PBE+D2 gives ordered Sc0.5Al0.5N (P4/mmm) an average volume per atom of 10 Å3/atom.
DFT (PBE) gives ZnSiAs2 (I-42d) (on the lattice of CdSiAs2) (remark: doubtful: the gap is so narrow that the bands may be crossed or inverted) a calculated smallest direct gap of 0.066 eV. As measured, unstrained ZnSiAs2 (I-42d) has a smallest direct gap of 2.12 eV (300 K, reflectance spectra).
PW91 gives a 2D slab of CdMnCl4 (cadmium manganese chloride) (+1.2% in-plane biaxial strain) a valence band maximum below the vacuum level of 6.8 eV.
SevenNet-l3i5 (machine-learned potential) predicts that HfZr6TiN8 (P2/m) (+3% uniaxial strain along [010]) has an average volume per atom of 12 Å3/atom.
MACE-MPA-0 (machine-learned potential) gives intermetallic Fe2CoPd (Amm2) a lowest zone-centre optic mode frequency (negative when imaginary) of 97.53 cm-1.
PET-OMAD-S (machine-learned potential) predicts that HfTiGe2 (Pmma) (+2% biaxial strain in the (001) plane) has a strain energy Es of 9.142 meV/atom and an average in-plane stress (σxx + σyy)/2 (tensile > 0) of 4.183 GPa.
DFT (r2SCAN) gives Hf2ZrTiO8 (hafnium zirconium titanium oxide) (R3m) (pressurized to 2 GPa) a CBM effective mass of 2.73 m₀.
DFT (PBEsol) gives ordered Nb0.5Ta0.5W (P4mm) a mean density of states in a window of roughly ±0.2 eV centred on EF of 0.596 states/eV per atom, a ⟨vF⟩ of 7.230 10⁵ m/s, a modulus of rigidity (Hill average) of 104.0 GPa, a modulus of elasticity (Hill average) of 274.7 GPa, a C11 of 423.4 GPa and a C12 of 178.6 GPa.
SevenNet-l3i5 (machine-learned potential) gives BaCaMn2Bi4 (P4mm) (+1% biaxial strain in the (100) plane) (remark: not the ground state) an average volume per atom of 30 Å3/atom.
SevenNet-0+D3(BJ) (machine-learned potential) predicts that Mg2GeSnO6 (R3) (remark: without LO-TO splitting) has a highest-frequency Γ mode without LO–TO splitting of 645 cm-1.
DFT (PBEsol) predicts that HfZrGe2O8 (Cmm2) has a CBM effective mass of 0.43 m₀.
DFT (PBE) predicts that Pt5Ni3Ge2Si6 (Pm) (+2.4% uniaxial strain along [100]) has an average volume per atom of 15 Å3/atom.
DFT (LDA) predicts that CuAlH4 (copper aluminum hydride) (Cmmm) has a mean density of states in a window of roughly ±0.2 eV centred on EF of 0.021 states/eV per atom.
DFT (r2SCAN) predicts that intermetallic MoRe (Pm-3m) (remark: doubtful: it includes the strain energy of another functional's geometry) has a heat of formation of 0.1 eV per atom.
TPSS predicts that HfSnO4 (hafnium tin oxide) (R-3m) has a CBM effective mass of 0.35 m₀.
HSE06@PBE gives MoO2Br2 (Cc) (+4.5% [001]/[010] shear strain) a calculated smallest direct gap of 2.317 eV.
DFT (r2SCAN) gives MgCd2HgTe4 (magnesium cadmium mercury telluride) (Cm) an a-axis length of 17.13 Å, a lattice constant b of 4.627 Å, a lattice constant c of 7.979 Å, a density ρ of 5.698 g/cc, a mean nearest-neighbour distance of 2.821 Å and an interaxial angle β in the conventional cell of 117.8 °.
RPBE predicts that NiAs-type MnSb (P6_3/mmc) (FM ordering) has a calculated bandgap energy of 0.0 eV.
DFT (PBEsol) gives PtCoSi (F-43m) a mean density of states in a window of roughly ±0.2 eV centred on EF of 0.495 states/eV per atom and a ⟨vF⟩ of 5.806 10⁵ m/s.
SevenNet-l3i5 (machine-learned potential) predicts that NiZnSn2 (P-3m1) has a C44 of 22.23 GPa, a Poisson's ratio (Hill) of 0.348, a polycrystalline longitudinal sound velocity of 3.530 km/s, an aggregate shear-wave velocity VS of 1.706 km/s and a Debye temperature ΘD from the average sound velocity of 210.3 K.
DFT (PBE) gives intermetallic CdHfBi2 (R-3m) a mean density of states in a window of roughly ±0.2 eV centred on EF of 0.401 states/eV per atom and a ⟨vF⟩ of 7.243 10⁵ m/s.
DFT (PBE) predicts that B3Al2Sb5 (C2) has an a-axis length of 12.46 Å, a lattice constant b of 5.686 Å, a lattice constant c of 8.862 Å, a density ρ of 5.101 g/cc, a mean nearest-neighbour distance of 2.386 Å and an interaxial angle β in the conventional cell of 133.9 °.
DFT (PBE) predicts that a 2D slab of AlIn4GaTe3Se3 (-1.5% in-plane biaxial strain) has a hole conductivity effective mass (directional harmonic mean) of 3.002 m₀, a strain energy Es of 3.511 meV/atom and an avg. in-plane σ2D (tension > 0) of -1.031 N/m.
MACE-MPA-0 (machine-learned potential) predicts that Ge2Sb2Te5 (Cm) (-3% isotropic strain within the (001) plane) has an average volume per atom of 31 Å3/atom.